Q: What does HSE06 hybrid DFT give for Cu4RbFr3 in Pmmm, no. 47?
A: The E_f is 0.47 eV per atom.